Simulation summary

formula; symmetry; system; theory; remark; result; observed
ordered In0.5Al0.5Sb; P-4m2; -; LDA; -; mean electron mass 0.04 m_e; -
ordered In0.4Ga0.6P; R3m; -; r²SCAN; -; computed band gap 1.21 eV; "In0.4Ga0.6P (alloy, F-43m): band gap 1.85 eV (approximate; 30-35 nm film made by In ion implantation of GaP(111) and annealing)"
α-sodium disulfide; -; ε_[11-20] = +3%, uniaxial; LDA; -; mean electron mass 0.35 m_e; -
InGaO3 (indium gallium oxide); Cm; -; r²SCAN; without LO-TO splitting; top optical phonon 757 cm-1; -
As1 B2 Ga1 N2; P3m1; -; LDA; doubtful: it includes the strain energy of another functional's geometry; energy of formation -0.40 eV/atom; -
sodium thioantimonate; I-43m; -; PBEsol; -; "shear modulus (Hill average) 6.47 GPa; Young's modulus (Hill average) 17.86 GPa; elastic constant C11 46.41 GPa; elastic constant C12 14.45 GPa; elastic constant C44 3.15 GPa"; -
ordered Cd0.5Zn0.5S0.5Se0.5; P3m1; P = 1 GPa; Stillinger-Weber (force field); without LO-TO splitting; top optical phonon 430 cm-1; -
SrZrPd4Ga4 intermetallic; P4mm; under biaxial strain of -1.5% in the (001) plane; PBEsol; -; density of states within about 0.2 eV of the Fermi level 0.539 states/eV per atom; -